Within HSE06+D3, Hf5PtS24Zr6 [P-31m, #162] is found to have a computed direct band gap of 1.59 eV, a D_calc of 5.27 g/cm^3 and an energy above the lowest-energy combination of other phases of 38 meV/atom.
Within r²SCAN, ReSi2W [P-6m2, #187] is found to have a volume per atom of 14.5 Å³ per atom.
Within r²SCAN, AlO6RhSr2 [P63mc, #186] is found to have a computed Eg of 0.00 eV.
Within r²SCAN, the (3-1-24) surface of NaLaFe6Pt2Sb24 [R-3] (no spin) is found to have a specific surface energy of 0.98 J/m^2.
AgMn4O8 [Cm, #8] was studied in r²SCAN, where its volume per atom equals 10.5 Å³ per atom.
ISbTe [C2/m, #12] was studied in a fit to the RPA's screening (on r2SCAN's bands), where its screening wavenumber equals 1.16 Å⁻¹.
perovskite CuF3K [I4/mcm, #140] was studied in r²SCAN, where its D_calc equals 4.00 g/cm^3, its energy above the lowest-energy combination of other phases equals -32 meV/atom and its cohesive energy equals 3.87 eV per atom.
Within HSE, Zn2AuInTe4 [I-4] is found to have a computed Eg of 0.96 eV.